The reaction B-O + H2S → B-SH + H-O of one molecule with one B-O bond in BPSG with an atomic ratio B:P:Si = 3:2:14 (modeled as Si₂₈B₆P₄O₇₅) (attack on the B of one BO3 unit, at a 1.36 Å bond selected for a low-lying product, leaving O shared by 1 B and 1 Si at an angle of 149°) was studied in PBE0-D3(BJ) on r²SCAN+rVV10 geometries (remark: not checked against measurements; the glass is a bond-switching model), where its energy of the pre-reaction complex relative to the gas-phase molecule and the bare glass equals -0.33 eV.
the gas-phase reaction of Co(CH₂CHCH₂)(CO)₃ with CH₃CH(CH₃)OH to form Co(CH₃CH(CH₃)O)(CO)₃ by proton transfer and CH₃CHCH₂ elimination was studied in ωB97M-V//ωB97X-D3(BJ) (remark: this method missed its lab check on transition metals' reaction enthalpies), where its ΔH of reaction at 298 K equals 19.1 kJ/mol, its reaction free energy ΔG at 100 °C and 1 bar equals 3.5 kJ/mol, its reaction free energy ΔG at 200 °C and 1 bar equals 0.3 kJ/mol, its reaction free energy ΔG at 300 °C and 1 bar equals -2.8 kJ/mol and its reaction free energy ΔG at 400 °C and 1 bar equals -5.7 kJ/mol.
N-site Sb (Sb(N)) in wurtzite AlN (q = -1, S = 1/2, approximate Cs symmetry) was studied in r²SCAN on HSE06 geometries, where its net spin magnetization summed over all Al sites equals 0.63 electrons, its net spin magnetization summed over all N sites equals 0.38 electrons and its net spin magnetization summed over all Sb sites equals 0.00 electrons.
Within HSE06 ΔSCF on r²SCAN+rVV10 geometries, an F atom (bonded to Hf of the surface) of reacted hexafluorobutadiene (split into C4F5 (on Hf and O) and F (on Hf)) on monoclinic HfO₂ with a fluorinated (001) face carrying bridging fluorine at an areal density of 7.6 nm⁻² (0.95 nm⁻² coverage) (remark: not checked against measurements; one of several forms of this termination; the surface is metastable, as it has a lower form; other products may be lower) is found to have a F 1s core-electron binding-energy shift relative to molecular C₄F₆ in the gas phase, F bound to C at 1.35 Å of -4.03 eV.
Mn on Ge's site in Ge4Se3S [P-1] (an ordered alloy, on the 2i site with 1 S + 2 Se neighbours at a mean 2.53 Å, in the growth that favours it most, with chemical potentials relative to the elements of -1.8 eV for Mn and 0 eV for Ge) was studied in r²SCAN+rVV10 with HSE06 band edges (remark: the defect may not keep this charge in a larger cell; not checked against measurements), where its E_form at the VBM (q = +1) equals 0.98 eV and its E_form at the VBM (q = -1) equals 2.40 eV.
Si-site Hf adjacent to Si-site Zr (Hf(Si)–Zr(Si)) in alpha-quartz SiO₂ [P3₂21] (charge -1, spin 1/2, about C1 symmetry, nucleus: Si with 4 O at 1.58 to 1.63 Å, 5.16 Å from the atom with the most spin) was studied in PBEsol on HSE06 geometries (remark: a lower, rearranged state exists; the isotropic part lacks core polarization), where its ²⁹Si Fermi contact term equals -14.6 MHz and its axial spin-dipolar term b of the ²⁹Si A-tensor (A∥ = a_iso + 2b) equals -0.75 MHz.
transfer of a N(CH₃)₂ ligand from adsorbed Al(N(CH₃)₂)2(Cp) to the Al-terminated Ni₂Al₃(101̄1) surface, leaving Al(N(CH₃)₂)(Cp)* was studied in harmonic transition-state theory on RPBE//rev-vdW-DF2, where its log10 of the reverse rate constant in s⁻¹ at 300 °C, per site at unit coverages equals 0.9 and its log10 of the reactive uptake coefficient per gas-surface collision at T = 300 °C equals -4.6.
BN [P63mc] (wurtzite structure, in shear on (0001) along [1-100], other stresses relaxed) was studied in r²SCAN (remark: past the first instability in r2SCAN), where its normal strain εn across the shear plane at γ = 28% equals 1.9 %, its normal strain εn across the shear plane at γ = 31.5% equals 2.4 % and its normal strain εn across the shear plane at γ = 32.4% equals 2.6 %.
Within r²SCAN+rVV10, the reaction O-H* + O-La(OH)2* → (O)2La(OH)* + H2O (condensation; following O-H* + LaCp3 → O-La(C5H5)2* + CpH and then O-La(C5H5)2* + H2O → O-La(C5H5)(OH)* + CpH and then O-La(C5H5)(OH)* + H2O → O-La(OH)2* + CpH; the grafted La is bonded to one O and two OH of the surface) on hydroxylated α-Al2O3(0001), with 15.3 bridging OH per nm² (1.37 nm² cell) (remark: charges from the smooth valence density) is found to have a Bader charge QB (reacting H, TS) of 0.64 e and a Bader charge QB (reacting La, TS) of 2.20 e.
Within r²SCAN + T-matrix and Boltzmann transport, Ga-site Be (Be(Ga)) in GaInZnO₄ [R3m] (ordered approximant, 1e20 defects/cc, each with charge +1, excl. free-carrier scattering, directional avg.) (remark: this method missed its lab check on dopants that give free carriers; the defect's scattering is probably a little low; the real, disordered material conducts heat much less well) is found to have a lattice thermal conductivity (T = 300 K, boundary mean free path Λb = 20 nm) of 4.63 W/(m·K), a lattice thermal conductivity (T = 300 K, boundary mean free path Λb = 100 nm) of 7.44 W/(m·K) and a lattice thermal conductivity (T = 300 K, boundary mean free path Λb = 1000 nm) of 12.2 W/(m·K).
HfO₂:Tb (Pca2₁, 6.25% cation-site substitution, 1.56% of O sites vacant for charge balance) (stress-free, single Hf₃₀Tb₂O₆₃ special quasirandom structure, lowest-barrier path found without constraints for polarization reversal in 32 formula units) was studied in r²SCAN+rVV10 (remark: 4f levels left out), where its volume per cation at the transition state equals 33.22 Å3 and its calculated VBM–CBM gap (at the transition state) equals 3.94 eV.
Within r²SCAN+rVV10, a 2-atom Ti cluster on Mo(110), with half a layer of O in threefold hollows (2×1) (lowest form found, including any reaction with the surface) (remark: it reacts with the surface, and a lower structure may well be missing) is found to have a shortest Ti-Ti distance in the cluster of 2.86 angstrom, a shortest interatomic distance to O in the surface of 1.83 angstrom, an overall charge state of the cluster from Bader charge analysis of 3.21 e, a Hirshfeld net spin population N↑ − N↓ of the cluster of 0.3 μ_B and a binding energy of the cluster to the surface, relative to the free cluster in the same frozen geometry (positive if bound) of 10.55 eV.
An In atom (bonded to 5 O; 3.51 Å from the defect) at interstitial H (charge +1; as a hydroxyl; nearest metals Zn at 2.3 Å, Zn at 2.4 Å, Ga at 2.8 Å, Zn at 3.1 Å and Ga at 3.2 Å) in amorphous 1:1:2 indium-gallium-zinc oxide was studied in LAK on r²SCAN geometries (remark: such values missed their lab check, which had only other elements; a learned potential made the glass), where its ¹¹⁵In NMR quadrupolar coupling parameter C_Q equals 106 MHz.
A Ga atom (bonded to 5 O; 3.76 Å from the defect) at an O vacancy holding one H (charge +1; as H on metal; the missing O was bonded to 3 In and 1 Ga; nearest metals Ga at 1.9 Å, In at 2.1 Å, In at 2.3 Å, In at 2.7 Å and In at 3.6 Å) in amorphous ternary oxide containing indium and gallium in a mole ratio of 1 to 2 was studied in r²SCAN (remark: not checked against measurements; a learned potential made the glass; without the cell's charged background, about 0.2 eV higher per unit of positive charge; with the core hole its sign may differ), where its Ga 1s XPS binding energy shift (initial-state approximation) referenced to the mean of all Ga sites in the defect-free film equals 0.27 eV and its Ga 1s binding energy shift without final-state effects, relative to the same atom in the absence of the defect equals 0.16 eV.
Ga-site Au (Au(Ga)) in β-Ga₂O₃ [C2/m] (charge -1, spin 1/2, on the Ga site with 6 O at a mean 2.00 Å, about C1 symmetry, nucleus: O with 3 Ga at 1.85 to 2.08 Å and 1 Au at 2.17 Å, 2.17 Å from the atom with the most spin) was studied in r²SCAN on HSE06 geometries, where its ¹⁷O quadrupole coupling constant equals -1.80 MHz and its N↑ − N↓ in the atom's Voronoi cell equals 0.109 electrons.
the homogeneous gas-phase protolytic reaction between InCl₃ and CH₃SH producing In(CH₃S)Cl₂ and HCl was studied in r²SCAN-D4//ωB97X-D3(BJ) (remark: the same calculation in ωB97M-V missed its lab check on activation energies; the saddle lies below the separated products), where its enthalpy of activation at 298 K (singlet pathway, from separated reactants) equals -25.2 kJ/mol.